compound; space group; system; theory; result
P6_3/mmc InGaO3(0001)/Fd-3m Si(111); -; -; r2SCAN+rVV10; "work of separation 2.06 J/m²; interface dipole -0.14 eV"
La2MgIr2Al; Ibam; 193Ir Mössbauer spectrum; r2SCAN; "quadrupole splitting (Ir) -2.88 mm/s; field gradient Vzz (Ir) -18.2 ×10²¹ V/m²; field gradient's asymmetry (Ir) 0.38"
vanadium(V) oxyfluoride; P2_1/c; O antisite on the F site, Wyckoff 4e, x = 0.15, y = 0.64, z = 0.05, equilibrated with the competing phases the compound would decompose into; r2SCAN+rVV10 with HSE06 band edges; formation energy with Fermi level at valence band top (charge +1) -0.17 eV
strontium mononitride; C2/m; at a temperature of 300 K; r2SCAN; median lifetime (heat carriers along the worst direction) 17 ps